Simulation summary

[r2SCAN+rVV10] 5-atom Pd cluster on TiN(111) terminated by a complete NH layer at the positions of the next N layer, lowest flat-lying form (remark: a lower flat form between the capping groups may have been missed; an idealized termination): shortest Pd-Pd distance within the cluster = 2.52 Å, shortest distance to a surface H atom = 1.91 Å, net Bader charge on the cluster = -0.49 e, net Hirshfeld spin moment on the cluster = 1.6 μB, adhesion energy against the free cluster frozen in this shape (positive if bound) = 2.71 eV